First-principles data

P2 Rb2 Si1 [#72] was studied in HSE06, where its net magnetization equals 0.00 Bohr magnetons per atom.